Calculated properties

orthorhombic Cr4C3N (Fmm2)
functional: DFT (r2SCAN)
average volume per atom: 8.1 Å³/atom

ReRu2Ir (Cmcm), compare: mixture
functional: BEEF-vdW against the same mixture relaxed again
formation energy from competing phases (BEEF-vdW): -26 meV atom⁻¹

tetragonal Ni2CuZn (P4/mmm)
functional: DFT (r2SCAN)
bulk modulus: 179 GPa

cubic AlReO5 (P-43m)
functional: DFT (PBEsol)
average volume per atom: 17.4 Å³/atom

Sc2Te (Pnma)
functional: DFT (r2SCAN)
surface energy γ of the lowest-energy face in its most stable termination: 0.51 J/m2
electron work function for the energetically most favorable surface orientation and termination: 4.33 eV

Li2PtS2 (Cmc21)
functional: rev-vdW-DF2
total magnetic moment per atom: 0.00 μB/atom

monoclinic C3Bi2Se2 (C2/m), spin-restricted
functional: DFT (r2SCAN)
mass density: 6.43 g/cc
cohesive energy of the solid: 4.77 eV/atom
D(EF): 0.069 per eV per atom

In2Cr2Ti7N8 (P-3m1)
functional: DFT (r2SCAN)
average volume per atom: 11.1 Å³/atom